Computed values

Within r²SCAN+rVV10, C₁₇H₁₇BrO₃ (P-1, #2) is found to have an electron density of states mass of 6.2 m_e, an effective density of conduction states at 300 K of 3.8e+20 per cm³, a distance to the next conduction band of 0.08 eV, a hole mass of 8.1 m_e, a hole density of states mass of 6.0 m_e and an effective density of valence states at 300 K of 3.7e+20 per cm³.